* monoclinic Co<sub>2</sub>NiSe<sub>4</sub>(100), outermost layer half a layer of Ni, subsurface 2 Se: r²SCAN vacuum work function 5.0 eV
* HoRh₂Ge₂ (I4/mmm), (001) surface, outermost layer a half-occupied layer of Ho, subsurface Ge: r²SCAN vacuum work function 2.8 eV
* ZrPdSb (Pnma), (210) surface, ending in Sb over Zr: r²SCAN vacuum work function 4.2 eV
* PdU2S4 (Fdd2), (011) surface, ending in S over S and U: r²SCAN vacuum work function 4.9 eV
* Sn<sub>2</sub>Ti<sub>6</sub>P(10-10) (No. 189), outermost layer Ti, subsurface Sn: r²SCAN vacuum work function 4.2 eV
* Rh<sub>3</sub>Y<sub>2</sub>Ge(01-12) (No. 166), outermost layer RhGe, subsurface Y: r²SCAN vacuum work function 4.1 eV
* InNiBa(100) (No. 12), outermost layer In, subsurface Ba: r²SCAN vacuum work function 2.7 eV
* Ir<sub>5</sub>Ca<sub>2</sub>B<sub>4</sub>(010) (No. 69), outermost layer Ca<sub>2</sub>Ir, subsurface 2 B: r²SCAN vacuum work function 3.9 eV
* orthorhombic samarium nickel oxide(010), outermost layer half a layer of O, subsurface Ni: r²SCAN vacuum work function 5.4 eV
* Zr<sub>2</sub>HfN(001) (No. 36), outermost layer half a layer of N, subsurface HfZr: r²SCAN vacuum work function 4.2 eV
* SnAgY(10-10) (No. 186), outermost layer AgSn, subsurface 2 Y: r²SCAN vacuum work function 4.5 eV
* Sn<sub>2</sub>Ag<sub>2</sub>YLa(10-12) (No. 156), outermost layer half a layer of Ag, subsurface Sn: r²SCAN vacuum work function 4.0 eV
* double perovskite IrLuBa<sub>2</sub>O<sub>6</sub>(111), outermost layer BaO<sub>3</sub>, subsurface Ir: r²SCAN vacuum work function 4.2 eV
* La2NiPd3Ga2 (P3m1), (10-10) surface, ending in half a plane of Ga over LaPd2: r²SCAN vacuum work function 3.9 eV
* IrMgP(010) (No. 14), outermost layer IrMgP, subsurface IrMgP: r²SCAN vacuum work function 4.1 eV
* CoAl6Si2 (P-62m), (11-20) surface, ending in Al over 2 Al and CoSi2: r²SCAN vacuum work function 3.8 eV
* La3Cu2Sn2 (Immm), (011) surface, ending in La over Sn: r²SCAN vacuum work function 2.7 eV
* ordered Zr<sub>0.5</sub>Ti<sub>1.5</sub>Cu(001) (No. 99), outermost layer Cu, subsurface Zr: r²SCAN vacuum work function 4.0 eV
* Al<sub>20</sub>Cr<sub>2</sub>Ce(111) (No. 227), outermost layer Ce, subsurface 3 Al: r²SCAN vacuum work function 3.7 eV
* Ti<sub>6</sub>Si<sub>2</sub>P(0001) (No. 189), outermost layer Ti<sub>3</sub>P, subsurface Ti<sub>3</sub>Si<sub>2</sub>: r²SCAN vacuum work function 2.8 eV
* Ir<sub>5</sub>Mn(10-1) (No. 10), outermost layer Mn, subsurface Ir: r²SCAN vacuum work function 4.5 eV
* AuCu3-type In<sub>3</sub>U(110), outermost layer UIn, subsurface 2 In: r²SCAN vacuum work function 3.2 eV
* MgB(10-11) (No. 166), outermost layer half a layer of Mg, subsurface Mg: r²SCAN vacuum work function 3.4 eV
* D0c AlPt<sub>3</sub>(001), outermost layer half a layer of Pt, subsurface PtAl: r²SCAN vacuum work function 5.0 eV
* Mg<sub>3</sub>La(111) (No. 225), outermost layer half a layer of Mg, subsurface Mg and Mg: r²SCAN vacuum work function 3.1 eV
* BiBa<sub>2</sub>(101) (No. 139), outermost layer Ba, subsurface Bi: r2SCAN+rVV10 vacuum work function 2.2 eV
* Heusler InTiCu<sub>2</sub>(110), outermost layer InTiCu2, subsurface InTiCu2: r²SCAN vacuum work function 4.7 eV
* Zn<sub>3</sub>Rh<sub>4</sub>Hf(101) (No. 123), outermost layer 2 Rh, subsurface HfZn: r²SCAN vacuum work function 4.3 eV
* CuNiBaAs<sub>2</sub>(101) (No. 119), outermost layer As, subsurface Ni: r²SCAN vacuum work function 4.3 eV
* ordered CaPt<sub>2</sub>Ge<sub>1.5</sub>Si<sub>0.5</sub>(100) (No. 115), outermost layer CaPt<sub>2</sub>Ge<sub>2</sub>, subsurface CaPt<sub>2</sub>GeSi: r²SCAN vacuum work function 4.1 eV
* GaMgLa(11-21) (No. 189), outermost layer MgGa, subsurface La: r²SCAN vacuum work function 3.4 eV
* CuPtLaCa(001) (No. 38), outermost layer Ca, subsurface Cu: r²SCAN vacuum work function 2.3 eV